Simulation summary

| crystal | symmetry | case | theory | remark | result |
|---|---|---|---|---|---|
| rhombohedral thallium(III) oxychloride (TlOCl) | #166 | - | r2SCAN+rVV10 | - | maximum eigenvalue of the hole effective-mass tensor 5.35 m_e; vertical energy spacing from the valence band edge to the next band below 0.12 eV; minimum CB to CB+1 separation ΔE_min around the CBM 2.08 eV; minimum VB1–VB2 splitting over states near the VBM 0.00 eV; average in-plane electron effective mass 0.21 m_e |
| monoclinic KNa2B3O6 | #9 | element: Na | a learned potential, harmonic, on a structure that the potential relaxed and DFT didn't | - | MLIP-predicted lowest ω_opt(Γ) (< 0 if imaginary) 73 cm-1; highest Γ-point phonon frequency without LO-TO splitting (machine-learning potential) 1578 cm-1; lowest cell-doubling zone-boundary phonon frequency (MLIP, imaginary modes shown as negative) 34 cm-1; largest imaginary phonon frequency from a machine-learning potential (given as negative, 0 if none) 0 cm-1; phonon ω_max (MLIP) 1583 cm-1; average vibrational frequency calculated with a machine-learned force field 524 cm-1 |
| IrSbTe | P213 | - | r²SCAN | without LO-TO splitting | maximum zone-center phonon frequency (no LO-TO splitting) 207 cm-1 |
| cubic Sc3CBi | #221 | - | r²SCAN | - | magnetic moment 0.00 Bohr magnetons per atom |